First-principles data

| Compound | Case | Method | Remark | min. Ga-As bond distance [Å] | Distance from Ga to its farthest bonded As neighbor [Å] | Interatomic distance of the Ga-I bond (substrate to adsorbate) [Å] |
|---|---|---|---|---|---|---|
| bare GaAs(110) | surface Ga atom (bonded to 3 As, and to I of the adsorbate; 0.2 Å below the adsorbate-free surface's top heavy atom) beside reacted SiH2I2 (split into H2ISi (on As) and I (on Ga)), coverage 0.74 per nm² | r2SCAN+rVV10 | other products may be lower | 2.43 | 2.55 | 2.55 |